Calculated properties

According to r2SCAN+rVV10, C₁₆H₂₈N₂O₁₀PtS₄ (P-1) has a conduction-band effective mass of 1.60 m0.
According to r2SCAN meta-GGA, the rubidium silver oxide RbAgO (I4/mmm) has a conduction-band effective mass of 0.63 m0.